Computed values

monoclinic RuLaSr$_2$O$_6$ (#14) by r²SCAN => RMS atomic displacement (Sr, a axis, 298 K) 0.094 Å, root mean square displacement (RMSD) of Sr along the crystallographic b axis at 298 K 0.090 Å, rms displacement of Sr along c at 298 K 0.096 Å, RMS atomic displacement (La, a axis, 298 K) 0.077 Å, root mean square displacement (RMSD) of La along the crystallographic b axis at 298 K 0.073 Å, rms displacement of La along c at 298 K 0.080 Å